Computed values

| compound | space group | case | method | remark | result |
|---|---|---|---|---|---|
| CaPd<sub>2</sub> | Imma | - | GGA-PBEsol | - | lowest zone-center optical phonon frequency (negative if imaginary) 52.19 1/cm |
| BaSrCuAs2 | Cmc21 | - | PET-MAD-S 1.6 (machine-learned potential) | doubtful: it relaxed to a cell whose proportions differ from the given one's by over 8% | lowest zone-center optical phonon frequency (negative if imaginary) 54.98 1/cm |
| AlBN<sub>2</sub> | Cm | under biaxial strain of +1.5% in the (001) plane | r2SCAN+rVV10 | - | lowest zone-center optical phonon frequency (negative if imaginary) 252.9 1/cm; mean κ<sub>lat</sub> (T = 300 K) 195.1 W/(m·K); average lattice thermal conductivity of the isotopically pure crystal at 300 K 201.4 W/(m·K) |
| CN<sub>6</sub>O | Pnma | P = 8 GPa | r2SCAN+D3(BJ) | - | lowest zone-center optical phonon frequency (negative if imaginary) 52.85 1/cm |